Calculated properties

| Formula | Symmetry | Method | Volume [Å³ per atom] |
|---|---|---|---|
| LaPd6Pt6 | Immm | r²SCAN | 16.8 |